Simulation summary

(0001) ilmenite-type zinc metatitanate surface, film 18.8 angstroms in thickness by LDA => ionization potential 6.8 eV
(11-20) trigonal TiMoC surface [P3m1], film 6.0 angstroms in thickness by PBE => density of states N(E) averaged over approximately EF ± 0.2 eV 0.917 states/eV per atom
tetragonal Ti2PdZn [P4mm] by PBEsol => density of states N(E) averaged over approximately EF ± 0.2 eV 0.683 states/eV per atom, mean carrier speed at the Fermi energy 3.040 10⁵ m/s
(001) monoclinic RbBSe3 surface [P2_1/c], film 5.9 angstroms in thickness by PBEsol => surface energy γ 0.3 J m⁻²
monoclinic TiPdSi2 [P2_1/m] by PET-MAD-S 1.6 (machine-learned potential) => Voigt–Reuss–Hill shear modulus 31.70 GPa, isotropic Young's modulus in the Voigt–Reuss–Hill (VRH) scheme 87.61 GPa
aluminium nitride (AlN), neutral V_Al defect, simulation box of 36 atoms by optB88-vdW (remark: doubtful) => total magnetization of the cell 3 Bohr magnetons
(110) orthorhombic Fe2PtPd surface [Pmmm], film 8.7 angstroms in thickness by PBE (remark: doubtful: it includes the strain energy of another functional's geometry) => surface energy γ 1.7 J m⁻²
hexagonal Sr2Sc2CAs2 [P-6m2], neutral V_Sr defect, simulation box of 28 atoms by LDA => density of states N(E) averaged over approximately EF ± 0.4 eV 0.428 states/eV per atom
TiPt8 [I4/mmm], neutral Pt vacancy (next to 11 Pt and 1 Ti), 27-atom cell by PBE => average outward displacement of the defect's nearest neighbors -0.051 Å, maximum host-atom displacement Δr_max 0.076 Å
(001) monoclinic SnGeO4 surface [P2_1/c], film 5.0 angstroms in thickness by HSE06@PBE => calculated VBM–CBM gap 2.3 eV
hexagonal AuAg4In3 [P-6m2] by PBEsol => a-axis length 3.037 Å, lattice parameter c 19.60 Å
orthorhombic Ni3PtPd2Au2 [Fmm2] by EAM (force field) => average volume per atom 14 Å3/atom
trigonal copper monoiodide (CuI) [P3m1], two-dimensional (2D) nanosheet, 1-layer slab by HSE06 => EA 2.3 eV [measured: CuI (F-43m): electron affinity = 2.1 eV]
monoclinic CdFeBr4 [C2/m], two-dimensional (2D) nanosheet, thickness of 2 layers by HSE06 => maximum spin magnetic moment on a single atom 3.670 Bohr magnetons
Bi3SbSe3Te3, two-dimensional (2D) nanosheet by PBEsol => E_f -0.2 eV/atom
(100) theta-aluminum(III) oxide surface [C2/m], film 11.6 angstroms in thickness by BLYP => ionization potential 6.8 eV
t-tellurium, neutral C_i defect, 27-atom simulation cell, with respect to the elemental phases by PBE (remark: doubtful: it includes the strain energy of another functional's geometry) => formation energy 3.8 eV
(11-20) trigonal HfTiSi2C4 surface [P3m1], film 4.9 angstroms in thickness by PBE (remark: doubtful: the gap is so narrow that the bands may be crossed or inverted) => calculated Eg (direct) 0.268 eV
tetragonal aurous iodide (AuI) [P4_2/ncm], two-dimensional (2D) nanosheet, thickness of 2 layers by PBE+D3(BJ) => electron effective mass m* 0.74 m0
galena (lead monosulfide) [Fm-3m], Sn_Pb defect, 1/16 substitution by LDA => calculated energy separation between the highest filled and lowest empty states 0.114 eV
GaTe, sheet by SCAN => ionization potential 5.2 eV
rhombohedral cadmium dichloride (CdCl2) [R-3m], Sb_Cd defect, doped with 14.3% antimony by PBE+D3(BJ) => a-axis length 3.959 Å, lattice parameter c 17.07 Å, ⟨dNN⟩ (dopant site, 6-fold coordination) 2.838 Å, relative change in volume per atom 2.956 %
trigonal YScInN3 [P3m1], neutral In_Sc defect, 24-atom simulation cell, with respect to the elemental phases by PBEsol => formation energy 4.4 eV
monoclinic InAlTe3 [Cm], two-dimensional (2D) nanosheet, 1-layer slab by LDA => ionization potential 5.2 eV
(11-20) hexagonal RuPt surface [P-6m2], film 6.8 angstroms in thickness by r²SCAN => mean distance to the closest neighbouring atom 2.585 Å, z_max − z_min of the slab's atomic positions 5.386 Å, shortest interatomic distance 2.514 Å
(111) L12 Ni3Fe surface [Pm-3m], film 10.2 angstroms in thickness by vdW-DF-C09 => WF 5.1 eV
titanium (Ti), slab cut parallel to the (10-10) plane, thickness ≈ 11 Å, Ta substituted for the outermost Ti by PBEsol => WF 4.0 eV
tetragonal CuSnO2 [P4mm], two-dimensional (2D) nanosheet, thickness of 3 layers by LDA => density of states N(E) averaged over approximately EF ± 0.2 eV 0.344 states/eV per atom
(11-20) hexagonal IrCu surface [P-6m2], film 8.0 angstroms in thickness by WC => calculated VBM–CBM gap 0.0 eV
trigonal In6PAs3Sb2 [P3m1] by rSCAN => density of states N(E) averaged over approximately EF ± 0.4 eV 0.429 states/eV per atom
w-BN [P63mc], (11-20) surface, 7.7 Å film by LDA => EA 3.0 eV [measured: BN (cubic, F-43m): electron affinity = -0.3 eV]
orthorhombic ScAlN2 [Pmmm], +1.6% biaxial strain in the (100) plane ({110} of the parent cubic lattice) by HSE03 => calculated maximum gap around the Fermi energy 1.570 eV, calculated energy separation between the highest filled and lowest empty states 1.570 eV